First-principles data

hexagonal lanthanum oxide, Zr(La), charge 0, spin 1/2, about Cs symmetry, nucleus: Zr with 5 O at 2.06 to 2.17 Å, part of the defect and with the most spin by r2SCAN on HSE06 geometries (remark: hardly checked against measurements for such a metal; this charge is never the stable one; much of the isotropic part may be the PAW potential's error; the isotropic part is numerically unsure by about 3 MHz; the orbital term is left out, and may be large; the isotropic part lacks core polarization; in a test radical the isotropic part was over 25% off the all-electron value) -> isotropic hyperfine parameter a for zirconium-91 -44.5 MHz
Fe_6 adsorbed on pristine rutile TiO₂(110), best structure from the search, no reaction with the substrate by HSE06+D3(BJ)//r2SCAN+rVV10 (remark: the same calculation in r2SCAN+rVV10 missed its lab check; the program warned about an electronic state; depends on the slab's thickness) -> energy released per atom when isolated adatoms aggregate into the cluster (positive if exothermic) 0.39 eV, energy released per atom on forming the adsorbed cluster from free gas-phase atoms (positive if exothermic) 2.45 eV, energy cost of dividing into two surface-bound clusters with 4 and 2 atoms 0.30 eV